DFT results

formula  space group  system  functional  remark  result
Hf2FeCu  #225  neutral Cu-on-Hf antisite defect, 32-atom supercell  r2SCAN meta-GGA  -  DOS within ~0.4 eV of EF 0.697 states/eV per atom; spin polarisation in the vicinity of the Fermi level -10.91 %; total spin magnetic moment of the cell 3.852 Bohr magnetons; maximum local spin moment 1.665 Bohr magnetons
Ba2Au4AlGe3  #115  -  MS0  -  DOS within ~0.4 eV of EF 0.442 states/eV per atom
RuPtO4  #109  -  r2SCAN meta-GGA  -  DOS within ~0.4 eV of EF 0.429 states/eV per atom
Y6NiSn2  #189  -  GAM  -  DOS within ~0.4 eV of EF 1.229 states/eV per atom
Ti8ZnSb2  #2  neutral vacant Ti site (site 2 of 4), 33-atom supercell  optB88-vdW  doubtful: the average over energy may be far from the value at the Fermi level itself, and can even change the other way  DOS within ~0.4 eV of EF 1.191 states/eV per atom
Hf4S4SeTe3  #156  -  MS1  -  DOS within ~0.4 eV of EF 0.238 states/eV per atom
NbO  #221  substitutional P on the O site, 8.33% P-doped  r2SCAN meta-GGA  -  DOS within ~0.4 eV of EF 0.350 states/eV per atom
Zr2FeAl3  P63/mmc  -  HSEsol  not the ground state  DOS within ~0.4 eV of EF 0.560 states/eV per atom; spin polarisation in the vicinity of the Fermi level 5.06 %; maximum local spin moment 2.938 Bohr magnetons